Computed values

defect complex V_O + 2 F near the heterointerface of an amorphous HfO₂ film on amorphous InGaZn₄O₇, 6.7 Å deep in a-InGaZn₄O₇, measured from interface 1; HISS (remark: one site in one model; shallow levels aren't counted; a nearby site is lower; a lower state of another sort isn't counted); stable defect charge from VBM to CBM of amorphous InGaZn₄O₇: 0.00 e
interstitial H near the interface of amorphous Al2O3 on amorphous InGaZn4O7, 4.4 Å into the amorphous InGaZn4O7 from interface 2, bonded to 1 O at charge +1, bonded to 1 In + 1 Zn at charge -1; DFT-r2SCAN (remark: one site in one model; shallow levels aren't counted); stable defect charge from VBM to CBM of amorphous InGaZn₄O₇: 1 e